First-principles data

Calculations on YNiIr2B (P4/mmm) with r2SCAN yield an intraband plasma frequency of 2.25 eV, an rms band velocity at the Fermi level of 4.01 ×10⁵ m/s, a product of resistivity and mean free path of 46.5 ×10⁻¹⁶ Ω m², a smallest principal plasma frequency of 2.13 eV, a maximum plasma frequency of 2.30 eV and a ρλ product along the best axis of 37.7 ×10⁻¹⁶ Ω m².
With r2SCAN, we obtain for TaCo4B2 (Cmmm) an intraband plasma frequency of 4.56 eV, an rms band velocity at the Fermi level of 3.89 ×10⁵ m/s, a product of resistivity and mean free path of 10.8 ×10⁻¹⁶ Ω m², a smallest principal plasma frequency of 4.16 eV, a maximum plasma frequency of 4.78 eV and a ρλ product along the best axis of 9.34 ×10⁻¹⁶ Ω m².
Calculations on Hf2Ni6Pt (C2/m) with r2SCAN yield an intraband plasma frequency of 3.45 eV, an rms band velocity at the Fermi level of 2.86 ×10⁵ m/s, a product of resistivity and mean free path of 12.8 ×10⁻¹⁶ Ω m², a smallest principal plasma frequency of 3.22 eV, a maximum plasma frequency of 3.72 eV and a ρλ product along the best axis of 10.7 ×10⁻¹⁶ Ω m².
With r2SCAN, we obtain for La2Cu3InSn4 (P-4m2) an intraband plasma frequency of 2.52 eV, an rms band velocity at the Fermi level of 5.96 ×10⁵ m/s, a product of resistivity and mean free path of 53.1 ×10⁻¹⁶ Ω m², a smallest principal plasma frequency of 1.40 eV, a maximum plasma frequency of 2.93 eV and a ρλ product along the best axis of 42.0 ×10⁻¹⁶ Ω m².
With r2SCAN, we obtain for LaAg2Al10 (Fmmm) an intraband plasma frequency of 6.15 eV, an rms band velocity at the Fermi level of 8.50 ×10⁵ m/s, a product of resistivity and mean free path of 11.7 ×10⁻¹⁶ Ω m², a smallest principal plasma frequency of 4.70 eV, a maximum plasma frequency of 7.43 eV and a ρλ product along the best axis of 8.43 ×10⁻¹⁶ Ω m².
With r2SCAN, we obtain for LaPtSi (I41md) an intraband plasma frequency of 3.03 eV, an rms band velocity at the Fermi level of 3.47 ×10⁵ m/s, a product of resistivity and mean free path of 21.1 ×10⁻¹⁶ Ω m², a smallest principal plasma frequency of 2.64 eV, a maximum plasma frequency of 3.21 eV and a ρλ product along the best axis of 18.8 ×10⁻¹⁶ Ω m².
With r2SCAN, we obtain for Ti3RuPd4 (P4/mmm) an intraband plasma frequency of 3.66 eV, an rms band velocity at the Fermi level of 4.09 ×10⁵ m/s, a product of resistivity and mean free path of 16.4 ×10⁻¹⁶ Ω m², a smallest principal plasma frequency of 2.54 eV, a maximum plasma frequency of 4.11 eV and a ρλ product along the best axis of 13.7 ×10⁻¹⁶ Ω m².
With r2SCAN+rVV10, we obtain for Y8Ge3Te4S (R-3m) an intraband plasma frequency of 3.27 eV, an rms band velocity at the Fermi level of 6.39 ×10⁵ m/s, a product of resistivity and mean free path of 29.9 ×10⁻¹⁶ Ω m², a smallest principal plasma frequency of 2.94 eV, a maximum plasma frequency of 3.42 eV and a ρλ product along the best axis of 27.9 ×10⁻¹⁶ Ω m².
Calculations on Ba2Ta15O32 (R-3) with r2SCAN yield an intraband plasma frequency of 0.59 eV, an rms band velocity at the Fermi level of 0.79 ×10⁵ m/s, a product of resistivity and mean free path of 120 ×10⁻¹⁶ Ω m², a smallest principal plasma frequency of 0.58 eV, a maximum plasma frequency of 0.59 eV and a ρλ product along the best axis of 120 ×10⁻¹⁶ Ω m².
Calculations on Sc2Pd4GeSi (Amm2) with r2SCAN yield an intraband plasma frequency of 3.78 eV, an rms band velocity at the Fermi level of 4.71 ×10⁵ m/s, a product of resistivity and mean free path of 18.2 ×10⁻¹⁶ Ω m², a smallest principal plasma frequency of 2.72 eV, a maximum plasma frequency of 5.18 eV and a ρλ product along the best axis of 10.5 ×10⁻¹⁶ Ω m².
Calculations on Pd8AuSe2 (Cm) with r2SCAN yield an intraband plasma frequency of 2.92 eV, an rms band velocity at the Fermi level of 2.92 ×10⁵ m/s, a product of resistivity and mean free path of 17.9 ×10⁻¹⁶ Ω m², a smallest principal plasma frequency of 2.76 eV, a maximum plasma frequency of 3.18 eV and a ρλ product along the best axis of 15.4 ×10⁻¹⁶ Ω m².
Calculations on La4BiTeS2 (Imma) with r2SCAN+rVV10 yield an intraband plasma frequency of 2.42 eV, an rms band velocity at the Fermi level of 3.60 ×10⁵ m/s, a product of resistivity and mean free path of 33.9 ×10⁻¹⁶ Ω m², a smallest principal plasma frequency of 2.27 eV, a maximum plasma frequency of 2.64 eV and a ρλ product along the best axis of 28.1 ×10⁻¹⁶ Ω m².
With r2SCAN, we obtain for Y2Al3Si2 (C2/m) an intraband plasma frequency of 4.27 eV, an rms band velocity at the Fermi level of 7.02 ×10⁵ m/s, a product of resistivity and mean free path of 20.0 ×10⁻¹⁶ Ω m², a smallest principal plasma frequency of 3.85 eV, a maximum plasma frequency of 4.58 eV and a ρλ product along the best axis of 18.1 ×10⁻¹⁶ Ω m².
With r2SCAN, we obtain for Y2CoAu (P4/mmm) an intraband plasma frequency of 4.00 eV, an rms band velocity at the Fermi level of 5.17 ×10⁵ m/s, a product of resistivity and mean free path of 17.3 ×10⁻¹⁶ Ω m², a smallest principal plasma frequency of 2.29 eV, a maximum plasma frequency of 4.62 eV and a ρλ product along the best axis of 13.6 ×10⁻¹⁶ Ω m².
Calculations on ThNi2Si2 (I4/mmm) with r2SCAN yield an intraband plasma frequency of 4.80 eV, an rms band velocity at the Fermi level of 5.29 ×10⁵ m/s, a product of resistivity and mean free path of 11.6 ×10⁻¹⁶ Ω m², a smallest principal plasma frequency of 4.27 eV, a maximum plasma frequency of 5.72 eV and a ρλ product along the best axis of 8.79 ×10⁻¹⁶ Ω m².
With r2SCAN, we obtain for YSc2GaC (P4/mmm) an intraband plasma frequency of 0.69 eV, an rms band velocity at the Fermi level of 2.07 ×10⁵ m/s, a product of resistivity and mean free path of 234 ×10⁻¹⁶ Ω m², a smallest principal plasma frequency of 0.49 eV, a maximum plasma frequency of 0.77 eV and a ρλ product along the best axis of 188 ×10⁻¹⁶ Ω m².
Calculations on Y8NiSn2 (C2/m) with r2SCAN yield an intraband plasma frequency of 1.62 eV, an rms band velocity at the Fermi level of 2.02 ×10⁵ m/s, a product of resistivity and mean free path of 39.8 ×10⁻¹⁶ Ω m², a smallest principal plasma frequency of 1.35 eV, a maximum plasma frequency of 1.88 eV and a ρλ product along the best axis of 31.2 ×10⁻¹⁶ Ω m².
With r2SCAN, we obtain for HfRh2Pt (P4/mmm) an intraband plasma frequency of 5.61 eV, an rms band velocity at the Fermi level of 5.77 ×10⁵ m/s, a product of resistivity and mean free path of 9.41 ×10⁻¹⁶ Ω m², a smallest principal plasma frequency of 5.57 eV, a maximum plasma frequency of 5.64 eV and a ρλ product along the best axis of 9.17 ×10⁻¹⁶ Ω m².
Calculations on Pd2AuSe3 (P-3m1) with r2SCAN yield an intraband plasma frequency of 2.98 eV, an rms band velocity at the Fermi level of 5.00 ×10⁵ m/s, a product of resistivity and mean free path of 30.9 ×10⁻¹⁶ Ω m², a smallest principal plasma frequency of 2.21 eV, a maximum plasma frequency of 3.30 eV and a ρλ product along the best axis of 26.6 ×10⁻¹⁶ Ω m².
With r2SCAN, we obtain for Ti2Ta4C3As3 (C2/c) an intraband plasma frequency of 3.69 eV, an rms band velocity at the Fermi level of 5.75 ×10⁵ m/s, a product of resistivity and mean free path of 21.4 ×10⁻¹⁶ Ω m², a smallest principal plasma frequency of 3.60 eV, a maximum plasma frequency of 3.86 eV and a ρλ product along the best axis of 20.1 ×10⁻¹⁶ Ω m².
With r2SCAN+rVV10, we obtain for CsUSe2 (R-3m) an intraband plasma frequency of 0.74 eV, an rms band velocity at the Fermi level of 2.77 ×10⁵ m/s, a product of resistivity and mean free path of 284 ×10⁻¹⁶ Ω m², a smallest principal plasma frequency of 0.32 eV, a maximum plasma frequency of 0.88 eV and a ρλ product along the best axis of 202 ×10⁻¹⁶ Ω m².
Calculations on BaGa3Al4 (P4/mmm) with r2SCAN yield an intraband plasma frequency of 4.45 eV, an rms band velocity at the Fermi level of 9.75 ×10⁵ m/s, a product of resistivity and mean free path of 26.5 ×10⁻¹⁶ Ω m², a smallest principal plasma frequency of 2.26 eV, a maximum plasma frequency of 5.21 eV and a ρλ product along the best axis of 20.5 ×10⁻¹⁶ Ω m².
With r2SCAN, we obtain for LaYAu2Ga2 (P-3m1) an intraband plasma frequency of 3.72 eV, an rms band velocity at the Fermi level of 5.19 ×10⁵ m/s, a product of resistivity and mean free path of 20.5 ×10⁻¹⁶ Ω m², a smallest principal plasma frequency of 3.51 eV, a maximum plasma frequency of 3.82 eV and a ρλ product along the best axis of 19.2 ×10⁻¹⁶ Ω m².
With r2SCAN+rVV10, we obtain for TaWTe4 (Cm) an intraband plasma frequency of 2.44 eV, an rms band velocity at the Fermi level of 3.94 ×10⁵ m/s, a product of resistivity and mean free path of 35.2 ×10⁻¹⁶ Ω m², a smallest principal plasma frequency of 1.34 eV, a maximum plasma frequency of 3.39 eV and a ρλ product along the best axis of 20.6 ×10⁻¹⁶ Ω m².
With r2SCAN, we obtain for La5Zn4In (P4/mmm) an intraband plasma frequency of 3.61 eV, an rms band velocity at the Fermi level of 3.89 ×10⁵ m/s, a product of resistivity and mean free path of 18.1 ×10⁻¹⁶ Ω m², a smallest principal plasma frequency of 3.42 eV, a maximum plasma frequency of 3.70 eV and a ρλ product along the best axis of 16.7 ×10⁻¹⁶ Ω m².
Calculations on CaNi6Cu6 (Immm) with r2SCAN yield an intraband plasma frequency of 3.95 eV, an rms band velocity at the Fermi level of 3.43 ×10⁵ m/s, a product of resistivity and mean free path of 11.5 ×10⁻¹⁶ Ω m², a smallest principal plasma frequency of 3.29 eV, a maximum plasma frequency of 4.31 eV and a ρλ product along the best axis of 9.71 ×10⁻¹⁶ Ω m².
With r2SCAN, we obtain for Hf5Si3N (P63/mcm) an intraband plasma frequency of 2.80 eV, an rms band velocity at the Fermi level of 4.08 ×10⁵ m/s, a product of resistivity and mean free path of 26.6 ×10⁻¹⁶ Ω m², a smallest principal plasma frequency of 2.39 eV, a maximum plasma frequency of 3.48 eV and a ρλ product along the best axis of 18.2 ×10⁻¹⁶ Ω m².
With r2SCAN, we obtain for LaCuBN (P4/nmm) an intraband plasma frequency of 5.04 eV, an rms band velocity at the Fermi level of 5.59 ×10⁵ m/s, a product of resistivity and mean free path of 11.3 ×10⁻¹⁶ Ω m², a smallest principal plasma frequency of 3.98 eV, a maximum plasma frequency of 5.49 eV and a ρλ product along the best axis of 9.64 ×10⁻¹⁶ Ω m².
Calculations on VMo (Imma) with r2SCAN yield an intraband plasma frequency of 6.40 eV, an rms band velocity at the Fermi level of 5.81 ×10⁵ m/s, a product of resistivity and mean free path of 7.52 ×10⁻¹⁶ Ω m², a smallest principal plasma frequency of 5.53 eV, a maximum plasma frequency of 7.04 eV and a ρλ product along the best axis of 6.42 ×10⁻¹⁶ Ω m².
With r2SCAN, we obtain for MnPdAuZn (I-4m2) an intraband plasma frequency of 5.41 eV, an rms band velocity at the Fermi level of 7.59 ×10⁵ m/s, a product of resistivity and mean free path of 13.6 ×10⁻¹⁶ Ω m², a smallest principal plasma frequency of 5.33 eV, a maximum plasma frequency of 5.44 eV and a ρλ product along the best axis of 13.4 ×10⁻¹⁶ Ω m².
Calculations on Pd4Cu2Au5 (C2/m) with r2SCAN yield an intraband plasma frequency of 5.68 eV, an rms band velocity at the Fermi level of 6.91 ×10⁵ m/s, a product of resistivity and mean free path of 11.4 ×10⁻¹⁶ Ω m², a smallest principal plasma frequency of 5.23 eV, a maximum plasma frequency of 6.40 eV and a ρλ product along the best axis of 8.37 ×10⁻¹⁶ Ω m².
Calculations on Sc2TaCo9 (R-3m) with r2SCAN yield an intraband plasma frequency of 3.10 eV, an rms band velocity at the Fermi level of 2.06 ×10⁵ m/s, a product of resistivity and mean free path of 13.1 ×10⁻¹⁶ Ω m², a smallest principal plasma frequency of 3.04 eV, a maximum plasma frequency of 3.22 eV and a ρλ product along the best axis of 12.8 ×10⁻¹⁶ Ω m².